Simulation summary

Task: estimate the MEAM (force field) result for CuCo7 in P4/mmm (-1.5% biaxial strain in the (001) plane).
Answer: strain-induced change in total energy 4.118 meV/atom and average in-plane stress (tensile positive) -3.925 GPa

Task: estimate the PBE result for CuPt-ordered AlGaAs2 (+3.6% uniaxial strain along [0001], other dimensions held).
Answer: strain-induced change in total energy 11.75 meV/atom and uniaxial stress (tension positive) 4.383 GPa

Q: What does PET-MAD-S 1.6 (machine-learned potential) give for Zn4SeTe3 in R3m, No. 160 (-0.75% uniaxial strain along [0001])?
A: The strain-induced change in total energy is 0.409 meV/atom and the uniaxial stress (tension positive) is -0.632 GPa.

Q: What does PET-MAD-S 1.6 (machine-learned potential) give for AgCu2Sn in Fm-3m (+3% biaxial strain in the (111) plane)?
A: The strain-induced change in total energy is 16.72 meV/atom and the average in-plane stress (tensile positive) is 5.506 GPa.

Q: What does PET-OMAD-S (machine-learned potential) give for titanium dioxide (anatase) (-2.4% biaxial strain in the (001) plane)?
A: The strain-induced change in total energy is 11.33 meV/atom and the average in-plane stress (tensile positive) is -6.495 GPa.

Q: What does MACE-MPA-0 (machine-learned potential) give for AlGa5N4P2 in Cm, No. 8 (-1% biaxial strain in the (001) plane)?
A: The strain-induced change in total energy is 1.446 meV/atom and the average in-plane stress (tensile positive) is -1.645 GPa.

Task: estimate the PBEsol result for Al2GaInSe6 in R3, No. 146 (+3.38% shear strain between [0001] and [1-100]).
Answer: strain-induced change in total energy 1.966 meV/atom and τ_shear 0.851 GPa

Q: What does PBE give for Co4ScSi in P-6m2, No. 187 (+2.4% biaxial strain in the (0001) plane, other dimensions held) (remark: doubtful)?
A: The strain-induced change in total energy is 14.80 meV/atom.

Q: What does MACE-MPA-0 (machine-learned potential) give for NbTaLi2O6 in R-3, No. 148 (+1% biaxial strain in the (10-10) plane)?
A: The strain-induced change in total energy is 2.060 meV/atom and the average in-plane stress (tensile positive) is 2.975 GPa.

Q: What does PET-OMat-S (machine-learned potential) give for Ti3CN2 in P21/m, No. 11 (-3% biaxial strain in the (001) plane)?
A: The strain-induced change in total energy is 31.19 meV/atom and the average in-plane stress (tensile positive) is -17.71 GPa.

Q: What does PBE give for cubic perovskite barium stannate (+3% biaxial strain in the (111) plane, other dimensions held)?
A: The strain-induced change in total energy is 23.06 meV/atom and the average in-plane stress (tensile positive) is 8.149 GPa.

Q: What does GFN1-xTB (tight binding) give for AlB3N4 in Pm, No. 6 (-2% uniaxial strain along [100])?
A: The strain-induced change in total energy is 3.814 meV/atom and the uniaxial stress (tension positive) is -7.505 GPa.

Task: estimate the MACE-MPA-0 (machine-learned potential) result for Ni3Co3Mg2C2 in P-4m2, No. 115 (+3% biaxial strain in the (001) plane, other dimensions held).
Answer: strain-induced change in total energy 22.03 meV/atom and average in-plane stress (tensile positive) 10.02 GPa

Task: estimate the LDA result for a two-dimensional (2D) nanosheet of SnO (tin monoxide) (+4% biaxial strain in its plane).
Answer: strain-induced change in total energy 27.07 meV/atom and average in-plane stress (tensile positive) 2.792 N/m

Task: estimate the PET-OMAD-S (machine-learned potential) result for C15 Ni2Ca (+2.4% biaxial strain in the (001) plane).
Answer: strain-induced change in total energy 7.687 meV/atom and average in-plane stress (tensile positive) 3.368 GPa

Task: estimate the GFN1-xTB (tight binding) result for GaInN2 in P-4m2, No. 115 (-3% biaxial strain in the (001) plane, other dimensions held).
Answer: strain-induced change in total energy 17.54 meV/atom and average in-plane stress (tensile positive) -6.758 GPa

Q: What does r²SCAN+D4 give for CuHFCl in R3m, No. 160 (-1% biaxial strain in the (0001) plane)?
A: The strain-induced change in total energy is 0.964 meV/atom and the average in-plane stress (tensile positive) is -0.917 GPa.

Q: What does GFN1-xTB (tight binding) give for GaAs (gallium arsenide) (+1% uniaxial strain along [111])?
A: The strain-induced change in total energy is 0.671 meV/atom and the uniaxial stress (tension positive) is 0.898 GPa.

Task: estimate the PBEsol result for CuPt-ordered In2PAs in R3m (+1% biaxial strain in the (0001) plane).
Answer: strain-induced change in total energy 1.754 meV/atom and average in-plane stress (tensile positive) 1.212 GPa

Task: estimate the PBE result for In2CuSe3Br in P1, No. 1 (-1% uniaxial strain along [100]).
Answer: strain-induced change in total energy 0.202 meV/atom and uniaxial stress (tension positive) -0.156 GPa

Task: estimate the PBE result for YScO3 (yttrium scandate) in P63/mmc, No. 194 (+1.2% biaxial strain in the (10-10) plane).
Answer: strain-induced change in total energy 2.667 meV/atom and average in-plane stress (tensile positive) 2.695 GPa

Q: What does PBE+D3 give for trigonal Te in P3121 (+1% uniaxial strain along [1-100])?
A: The strain-induced change in total energy is 0.300 meV/atom and the uniaxial stress (tension positive) is 0.224 GPa.

Task: estimate the PBE+D3(BJ) result for GaIn3Te2Se2 in P3m1, No. 156 (+1% uniaxial strain along [1-100], other dimensions held).
Answer: strain-induced change in total energy 0.399 meV/atom and uniaxial stress (tension positive) 0.614 GPa

Q: What does PET-MAD-S 1.6 (machine-learned potential) give for SrMgSe2 in R-3m (-0.75% biaxial strain in the (0001) plane)?
A: The strain-induced change in total energy is 0.944 meV/atom and the average in-plane stress (tensile positive) is -0.796 GPa.

Task: estimate the r2SCAN result for Hg5Se2Te3 in R3m, No. 160 (+2% biaxial strain in the (001) plane).
Answer: strain-induced change in total energy 6.170 meV/atom and average in-plane stress (tensile positive) 1.451 GPa

Task: estimate the PET-OMAD-S (machine-learned potential) result for Zn3MgO4 in Cm, No. 8 (-4.5% biaxial strain in the (100) plane, other dimensions held).
Answer: strain-induced change in total energy 50.54 meV/atom and average in-plane stress (tensile positive) -16.51 GPa

Q: What does MACE-MPA-0 (machine-learned potential) give for spinel Ti2MgO4 (+2% biaxial strain in the (001) plane, other dimensions held)?
A: The strain-induced change in total energy is 10.49 meV/atom and the average in-plane stress (tensile positive) is 7.258 GPa.

Q: What does PBE give for SnGeSi in Imm2, No. 44 (+3% uniaxial strain along [100])?
A: The strain-induced change in total energy is 5.281 meV/atom and the uniaxial stress (tension positive) is 2.248 GPa.

Q: What does PBEsol give for VMoO5 (vanadyl molybdate) in P4/n, No. 85 (+1.2% shear strain between [001] and [110]) (remark: doubtful)?
A: The strain-induced change in total energy is 0.109 meV/atom and the τ_shear is 0.189 GPa.

Q: What does Stillinger-Weber (force field) give for ZnCd2SeTe2 in Imm2, No. 44 (+1% biaxial strain in the (100) plane)?
A: The strain-induced change in total energy is 1.593 meV/atom and the average in-plane stress (tensile positive) is 0.847 GPa.

Task: estimate the PET-OMat-S (machine-learned potential) result for a two-dimensional (2D) nanosheet of VTiP2S6 (+0.8% biaxial strain in its plane).
Answer: strain-induced change in total energy 1.016 meV/atom and average in-plane stress (tensile positive) 0.661 N/m

Q: What does MACE-MPA-0 (machine-learned potential) give for SnGe2N4 in Pm, No. 6 (-2.25% uniaxial strain along [100], other dimensions held)?
A: The strain-induced change in total energy is 3.333 meV/atom and the uniaxial stress (tension positive) is -3.384 GPa.